compound, symmetry, system, functional, remark, result
Ag3 Ba2 Sn5, C222, "point defect Y(Ba), substituted fraction x = 1/6", DFT-PBEsol, -, energy of substitution 1.3 eV
Al3 Cu1 Ni2 Y3, -, "slab model of the (10-10) surface, film thickness ~12 Å, plane indexed on the ordered lattice, Sc replacing the outermost Y atoms", DFT-HSE06, -, electronic density of states near the Fermi level (within about 0.2 eV) 0.622 states/eV per atom
(11-20) Cu1 Rh3 surface, R-3m, 5.3 Å thick film, DFT (LDA), -, calculated band gap 0.0 eV
O9 Sc1 Sr3 Ta2, P-3m1, "point defect Ba(Sr) (site 2 of 2), substituted fraction x = 1/6", DFT-HSE06, -, energy of substitution -0.1 eV
(110) S2 Sc3 Se2 surface, C2/m, 7.0 Å thick film, MACE-MPA-0 (machine-learned potential), -, surface energy 0.7 J m⁻²
zinc-blende ZnS, F-43m, "point defect Ni(Zn), substituted fraction x = 1/16", DFT-r2SCAN, -, lattice parameter a 5.377 Å; average nearest-neighbor distance at the 4-coordinate dopant site 2.271 Å; relative change in volume per atom -0.665 %
Cu1 O3 Sn1, R-3, -, DFT-r2SCAN, -, E_f -1.3 eV atom⁻¹
Co2 O4 Rb5, P-1, "point defect Fe(Co) (3-fold site), substituted fraction x = 1/8", DFT-HSE06, doubtful: it includes the strain energy of another functional's geometry, energy of substitution -0.3 eV
(110) C2 Cr1 Ta1 surface, P4/mmm, 10.8 Å thick film, HISS, -, electronic density of states near the Fermi level (within about 0.2 eV) 0.148 states/eV per atom; spin polarization near the Fermi level 35.07 %; maximum atom-resolved spin moment 2.595 Bohr magnetons
(110) ordered LiBr0.5I0.5 surface, I-42d, 6.4 Å thick film, DFT-HSE06, -, calculated direct band gap 5.593 eV
MgSc4Al5, P4/mmm, -, DFT-HSE06, -, electronic density of states near the Fermi level (within about 0.2 eV) 0.413 states/eV per atom
MgSn4Te5, R-3m, "(11-20) surface, 4.4 Å film", vdW-DF-cx, -, E_vac − E_CBM 3.7 eV